When the hafnium titanate(100) surface in I4̄m2, #119 (3.9 Å slab) is calculated with HSEsol, the ionization potential (IP) is 8.4 eV.

We ran PBE+D3(BJ) on a sheet of BiSbSe2Te in R3m (3 layers) and found that its ionization potential (IP) is 5.2 eV.

When the (100) surface of Al5N3As2 in I-4m2 (3.5 Å film) is calculated with PBE, the ionization potential (IP) is 3.7 eV.

We ran LDA on the 4H-germanium(0001) surface (H-capped slab of thickness 6.7 Å) and found that its ionization potential (IP) is 4.6 eV.

When the (11-20) surface of MgZnO2 in R3m (8.1 Å film) is calculated with HSE06@PBE, the ionization potential (IP) is 7.0 eV.

We ran PBE on the GaAlSb₂(112̄0) surface in R3m, #160 (4.4 Å slab) and found that its ionization potential (IP) is 5.0 eV.

We ran r2SCAN+D3(BJ)-ATM on the lanthanum tantalate(010) surface in P2/c, #13 (11.3 Å slab) and found that its ionization potential (IP) is 7.0 eV.

We ran PBEsol+D3 on the (10-10) surface of wurtzite InSb in P63mc (15.9 Å film) and found that its ionization potential (IP) is 4.5 eV. When InSb (F-43m) is measured, the ionisation energy is 4.8 eV (photoemission threshold).